Computed values

crystal & space group & case & method & remark & result \\
\hline
Au4Cu4Ge & I4/mmm & - & DFT-HSE06 & - & calculated band gap 0.0 eV \\
TaAu2Cu & P4mm & (110) surface, 4.1 Å film & PET-OMAD-S (machine-learned potential) & - & surface energy 1.7 J/m2 \\
Ni$_{2}$PtF$_{8}$ (001) & C2/m & film 4.2 angstroms in thickness & r²SCAN+rVV10 & not the ground state & largest spin moment on one atom 1.697 μB \\
In$_{2}$GaAlAs$_{4}$ & P3m1 & neutral In-on-Ga antisite defect, periodic cell with 32 atoms & DFT-PBEsol & - & mean outward shift of the defect site's first shell of neighbours 0.118 Å; largest shift of a host atom 0.147 Å \\
MgCd3S2Se2 & Cm & - & DFT-PBEsol & - & volume 26 Å³/atom \\
La$_{13}$Zn$_{2}$ & P$\bar{1}$ & neutral interstitial La, supercell of 30 atoms, under lanthanum-rich conditions & DFT-PBEsol & - & formation energy 1.1 eV \\
Mn$_{8}$Si & I4/mmm & - & SevenNet-l3i5 (machine-learned potential) & - & bulk modulus 203 GPa \\
Y$_{3}$AuZn$_{2}$ & P$\bar{3}$m1 & Ag on the Au site, site fraction 1/6 & DFT-HSE06 & - & substitution energy 1.1 eV \\
Nb$_{2}$VPd$_{9}$ & P4/mmm & neutral B interstitial, pure-element reservoirs, 24-atom supercell & DFT-r2SCAN & doubtful & formation energy 1.6 eV \\
CaFAt & - & 2D sheet & DFT-HSE06 & - & ionization potential 6.3 eV \\
TaRhCoZn & I$\bar{4}$m2 & - & r²SCAN-L & - & density of states within about 0.2 eV of the Fermi level 0.361 states/eV per atom; mean Fermi velocity 5.205 10⁵ m/s \\
Mn$_{2}$Fe$_{3}$ (100) & C2/m & film 5.7 angstroms in thickness & DFT (LDA) & - & magnetic moment 2.4 μB/atom \\
SrLaY$_{2}$Co & P4/mmm & neutral missing Sr atom, periodic cell with 30 atoms & DFT-PBEsol & - & density of states within about 0.4 eV of the Fermi level 1.187 states/eV per atom \\
BaMgSiS4 & P21/m & Sb substituting for Mg, 1 in 4 & DFT-PBEsol & - & net spin moment of the cell 1 μB; largest spin moment on one atom 0.332 μB \\
MgSc3N & P1 & neutral Sc vacancy (site 3 of 6), 30-atom cell, from the pure elements & DFT (LDA) & doubtful: it includes the strain energy of another functional's geometry & formation energy 1.7 eV \\
Al$_{6}$NP$_{4}$As & Pm & neutral missing Al atom (site 2 of 6), periodic cell with 24 atoms & DFT-PBEsol & - & calculated widest gap near the Fermi level 0.366 eV; calculated gap between filled and empty levels 0.000 eV \\